Calculated properties

r²SCAN predicts that an O atom (bonded to 3 In; 2.80 Å from the defect) at an O vacancy holding one H (charge +1; as H on metal; the missing O was bonded to 4 In; nearest metals In at 2.1 Å, In at 2.2 Å, In at 2.2 Å, In at 2.4 Å and In at 3.8 Å) in a-In-Zn-O (cation ratio In:Zn = 5:1) (remark: not checked against measurements; a learned potential made the glass; includes a lasting rearrangement of the glass; without the cell's charged background, about 0.2 eV higher per unit of positive charge; with the core hole its sign may differ) has an initial-state O 1s binding-energy shift (relative to its element's mean in the defect-free film) of -0.06 eV and an initial-state O 1s binding-energy shift (relative to the same atom without the defect) of 0.17 eV.

RPBE ΔSCF on r²SCAN+rVV10 geometries predicts that a C atom (in C2H6N; bonded to 3 H and N; one of 2 alike) of reacted ZrCp(NMe2)3 (split into C9H17N2Zr (on Si and Ti) and C2H6N (on Ti)) on clean C54 TiSi2(001) surface (coverage 0.64 per nm²) (remark: not checked against measurements; the thin slab distorts; the surface is metastable, as it has a lower form; other products may be lower) has a core-level C 1s binding-energy shift (relative to C bonded to 3 H and N in gaseous ZrCp(NMe2)3, after adding the adsorbate-free surface's work function) of -1.72 eV.

HSE predicts that the Li_i–Li_Ga pair in GaN (charge +1, spin 1, about Cs symmetry, nucleus: N with 3 Ga at 1.94 to 1.98 Å and 1 Li at 1.96 Å, with the most spin, mean of 2 alike) has a principal ¹⁴N hyperfine value (smallest in size) of -5.26 MHz, a principal ¹⁴N hyperfine value (middle in size) of -5.43 MHz, a principal ¹⁴N hyperfine value (largest in size) of 48.5 MHz and a core-polarization part of the isotropic ¹⁴N hyperfine coupling of -18.2 MHz.

r²SCAN on r²SCAN+rVV10 geometries gives reacted O3 (split into OH (with H from the slab, on Si) and HO2 (with H from the slab, on Si)) on α-cristobalite SiO2(101) slab with Si-H coverage of 4.9/nm² (coverage 0.61 per nm²) (remark: other products may be lower) a shift of the vacuum level by the adsorbate (relative to the adsorbate-free surface) of 0.13 eV.